Computed values

hybrid DFT (HSE06) predicts that manganese incorporated on the gallium sublattice complexed with the fluorine interstitial in hexagonal GaN (charge +2, spin 1/2, about Cs symmetry, nucleus: Ga with 4 N at 1.90 to 2.03 Å, 3.51 Å from the atom with the most spin) (remark: may be spin-contaminated; the isotropic part lacks core polarization) has an isotropic hf interaction constant a of ⁶⁹Ga of 46.0 MHz and an axial hyperfine coupling constant b of ⁶⁹Ga (with A∥ = a + 2b) of -1.82 MHz.
DD-PBE0 on HSE06 geometries gives hafnium incorporated on the gallium sublattice complexed with zinc incorporated on the gallium sublattice in beta-Ga2O3 (space group C2/m, monoclinic) (charge +1, spin 1/2, on the Ga site with 4 O at a mean 1.84 Å and the Ga site with 6 O at a mean 2.00 Å, about C1 symmetry, nucleus: Ga with 4 O at 1.81 to 1.90 Å, 1.9 Å from the atom with the most spin) (remark: the isotropic part lacks core polarization) an isotropic hf interaction constant a of ⁶⁹Ga of -63.4 MHz and an axial hyperfine coupling constant b of ⁶⁹Ga (with A∥ = a + 2b) of -0.92 MHz.